DFT results

Cu at the Σ3 (111)[1-10] symmetric tilt grain boundary (coherent twin) in fcc Al (1.21 solute atoms per nm²) was studied in PBEsol (remark: the same calculation in r2SCAN missed its lab check; the solute's site lies off the boundary plane), where its E_seg at the most stable site (reference: most stable site in bulk Al, negative = bound) equals 0.01 eV.